We ran HSE06 ΔSCF on r2SCAN+rVV10 geometries on an O atom (in C4H10O3P; bonded to H and P; donating an H bond to O) of reacted BuPO3H2 (split into C4H10O3P (on Hf) and H (on O)) on a-HfO2 with OH coverage of 6.7 nm⁻² (0.42 nm⁻² coverage) (remark: its lab check passed, but had no case like this; one small patch, and a learned potential made the glass; other products may be lower) and found that its BE(O 1s) relative to E_vac of the surface prior to adsorption (single-line experimental calibration) is 536.96 eV and its O 1s binding energy shift relative to the substrate peak is 2.61 eV. When a surface O atom (bonded to H and Si, and to In of the adsorbate; level with the adsorbate-free surface's top heavy atom) beside the adsorbed product of the step O-InEt2* + O3 → O-InEt(OOOEt)* (earlier: InEt3 binds at O-H and loses Et as C2H6) on OH-terminated α-cristobalite SiO2(101) bearing 4.9 single Si–OH groups per square nanometer (0.61 nm⁻² coverage) is calculated with r2SCAN ΔSCF on r2SCAN+rVV10 geometries (remark: its lab check passed, but had no case like this; the product may have lower forms), the BE(O 1s) relative to E_vac of the surface prior to adsorption (single-line experimental calibration) is 539.28 eV, the O 1s binding energy shift relative to the substrate peak is 1.31 eV, the ΔBE_initial(O 1s) vs. substrate peak is 1.16 eV and the O 1s XPS shift due to final-state effects, measured from the substrate's own peak is 0.15 eV.